We ran r²SCAN+rVV10 on the etch step (*O)2Si(OH)2 + HF(g) + NH3(g) → (*O)SiF(OH)2 + *OH + NH3(g) (HF breaking the Si-O back bond, with NH3 as the proton's relay) on amorphous SiO2 slab with an areal density of 4.1 OH per nm² (starting geometry around one Si atom: Si-O bonds of 1.60, 1.63, 1.64 and 1.64 Å, in a cell of 1.45 nm²) (remark: this method missed its lab check on barriers; a higher saddle may lie on the way; one patch of a glass that a learned potential made; one site of one small amorphous model; the saddle covers only a later part of the step; the surface is metastable, as it has a lower form) and found that its activation energy Ea, referenced to the adsorbed state is 0.59 eV and its transition state energy with respect to the separated reactants is -1.24 eV.
We ran r²SCAN+rVV10 on the reaction I* + H* → HI(g) (recombinative desorption) at two neighbouring top atoms (Ge-I and Ge-H) on otherwise H-saturated Ge(111) (cell cross-section 1.25 nm² parallel to the surface) (remark: this method missed its lab check on barriers; no saddle was found) and found that its activation energy Ea is 2.73 eV.
We ran r²SCAN+rVV10 on the etch step (*N)3Si(NH2) + HF(g) → (*N)2SiF(NH2) + *NH (HF breaking the Si-N back bond) on β-Si3N4(10-10) surface with 4.5 NH2 groups and 4.5 NH groups per nm² (computational cell spanning 1.32 nm² in the surface plane) (remark: this method missed its lab check on barriers; a higher saddle may lie on the way) and found that its forward barrier from the adsorbed state is 1.70 eV, its TS energy relative to isolated reactants is 0.83 eV and its backward activation energy Ea,b is 1.42 eV.